DFT results

hybrid DFT (HSE06) gives the (110) facet of CaInN (P4/nmm, No. 129) (film thickness 10.2 Å) (remark: doubtful) a mean density of states in a window of roughly ±0.2 eV centred on E_F of 0.122 states/eV per atom.
PET-OMat-S (machine-learned potential) predicts that a neutral tungsten-on-ruthenium antisite (W_{Ru}) in W₂Ru₃Ir₃ (P6̄m2, No. 187) (24-atom cell, chemical potentials of the pure elements) has an E_form of 0.5 eV.
DFT (PBEsol) predicts that a germanium atom occupying a boron lattice site (Ge_{B}) in In₃BN₄ (P4̄3m, No. 215) (site fraction 1/8) has a ΔE_sub of 0.2 eV.
vdW-DF3-opt1 gives Sc2S (P63mc) a mean density of states in a window of roughly ±0.4 eV centred on E_F of 0.992 states/eV per atom.
GAM predicts that a neutral copper vacancy (V_{Cu}) in Heusler HfCu₂Al (32-atom cell, chemical potentials of the pure elements) has an E_form of 0.8 eV.
DFT (LDA) gives the (100) facet of NaLi₂AgI₄ (I4̄2m, No. 121) (film thickness 16.5 Å) an electron affinity (EA) of 3.4 eV.
DFT (r2SCAN) predicts that a calcium atom occupying a zinc lattice site (Ca_{Zn}) in Ba₂ZnTe₂F₂ (P4̄m2, No. 115) (site fraction 1/4) has a calculated widest DOS gap near the Fermi level E_F of 2.079 eV and a calculated HOMO-LUMO gap of 2.079 eV.
DFT (r2SCAN) gives the (110) facet of V₄MnAl (P4/mmm, No. 123) (film thickness 8.4 Å) a γ_surf of 2.5 J/m^2.
hybrid DFT (HSE06) gives the (100) facet of CuHfP₂ (P4/nmm, No. 129) (film thickness 10.6 Å) a calculated E_gap of 0.0 eV.
TASK predicts that SnZrO3 (R-3) has a calculated E_gap of 3.2 eV.
PBEsol+D3(BJ) predicts that a rubidium atom occupying a barium lattice site (Rb_{Ba}) in B8 barium monoxide (site fraction 1/18) (remark: doubtful: it includes the strain energy of another functional's geometry) has a ΔE_sub of 3.6 eV.
r2SCAN0 predicts that TlInTiF₆ (Cm, No. 8) has a calculated widest DOS gap near the Fermi level E_F of 4.651 eV and a calculated HOMO-LUMO gap of 4.651 eV.
PET-OMat-S (machine-learned potential) gives the (100) facet of Ni₃Cu₄ (C2/m, No. 12) (film thickness 4.1 Å) a γ_surf of 1.9 J/m^2.
DFT (PBEsol) gives Mg₅Ag₄Cu (P4/mmm, No. 123) a cell volume per atom of 17 Å^3/atom.
SCAN+rVV10 predicts that Sc substituting for Ta in alpha-Ta2C (P-3m1) (1 in 18) (remark: doubtful: it includes the strain energy of another functional's geometry) has a ΔE_sub of 0.4 eV.
r2SCAN+SOC gives CaCu₂As₂ (P3̄m1, No. 164) (remark: doubtful: it includes the strain energy of another functional's geometry) a formation energy of -0.5 eV per atom.
mBEEF predicts that Sc₅Pt₄Zn (P4/mmm, No. 123) has a calculated E_gap of 0.0 eV.
DFT (LDA) predicts that 4Hb-tantalum(IV) sulfide (P6₃/mmc, No. 194) has a mean density of states in a window of roughly ±0.4 eV centred on E_F of 0.529 states/eV per atom.
DFT (r2SCAN) gives YCuF6 (R-3) a cell parameter a of 5.185 Å and a lattice parameter c of 14.19 Å.
r2SCAN-L predicts that a phosphorus atom occupying a carbon lattice site (P_{C}) in zeta-Fe2N-type tungsten semicarbide (doped with 12.5% phosphorus) has a mean density of states in a window of roughly ±0.4 eV centred on E_F of 0.517 states/eV per atom.
hybrid DFT (HSE06) gives an indium atom occupying a thallium lattice site (In_{Tl}) (site 1 of 2) in NaLaTl₂I₆ (R3, No. 146) (doped with 12.5% indium) a calculated widest DOS gap near the Fermi level E_F of 3.698 eV and a calculated HOMO-LUMO gap of 3.698 eV.
mBEEF predicts that the (112̄0) facet of Ta₂WMoP₄ (P6̄m2, No. 187) (film thickness 8.1 Å) (remark: doubtful: it includes the strain energy of another functional's geometry) has a γ_surf of 2.5 J/m^2.
r2SCAN+rVV10 predicts that the (001) facet of BaNiGe (Cmce, No. 64) (film thickness 3.9 Å) has a γ_surf of 1.1 J/m^2.
DFT (PBEsol) gives an antimony atom occupying a manganese lattice site (Sb_{Mn}) in tetragonal manganese mononitride (site fraction 1/16) a ΔE_sub of 4.0 eV.
DFT (r2SCAN) predicts that a slab model of the (110) surface of Mg₃RhCu₂ (thickness of about 9 Å, with substitution of the outermost Mg by Zn) has a workfunction of 4.5 eV.
r2SCAN+D3(BJ) predicts that the neutral lithium interstitial (Liᵢ) in In₃Ga₅Se₆S₂ (P3m1, No. 156) (simulation box of 48 atoms) has a maximum host-atom displacement of 0.169 Å.
DFT (r2SCAN) gives a neutral gold vacancy (V_{Au}) in La₂AuZnSi₂ (P6̄m2, No. 187) (simulation box of 24 atoms) a mean density of states in a window of roughly ±0.4 eV centred on E_F of 0.630 states/eV per atom.
r2SCAN+D3(BJ)+SOC gives the (010) facet of HfNb₂Sn (P2₁/m, No. 11) (film thickness 3.6 Å) (remark: doubtful: it includes the strain energy of another functional's geometry) a γ_surf of 2.3 J/m^2.
DFT (r2SCAN) predicts that a nitrogen atom occupying an oxygen lattice site (N_{O}) (site 4 of 4) in ordered Sn₀.₇₅Ge₀.₂₅O₂ (Pmmm, No. 47) (site fraction 1/16) has a cell parameter a of 3.142 Å, a lattice parameter b of 6.609 Å, a lattice parameter c of 6.699 Å, an average bond length at the dopant site (3 nearest neighbors) of 2.070 Å and a lattice volume change on a per-atom basis of 1.039 %.
PET-MAD-S 1.6 (machine-learned potential) gives the (010) surface of Tl2HfSe3 (P21/m) (5.9 Å film) a γ_surf of 0.5 J/m^2.
PET-MAD-S 1.6 (machine-learned potential) gives LaTl₅Te₄ (C2/m, No. 12) a Voigt–Reuss–Hill shear modulus of 6.86 GPa, a Young's modulus (Voigt–Reuss–Hill average) of 18.51 GPa, a Voigt-Reuss-Hill Poisson ratio ν_VRH of 0.349, a longitudinal sound speed in the polycrystalline material of 2.027 km s⁻¹, a speed of sound (shear waves, polycrystal) of 0.977 km s⁻¹ and a Debye temperature from elastic wave velocities of 96.74 K.
DFT (PBEsol) predicts that TaPt₂ (I4/mmm, No. 139) (remark: without LO-TO splitting) has a maximum zone-center phonon frequency (no LO-TO splitting) of 178 1/cm.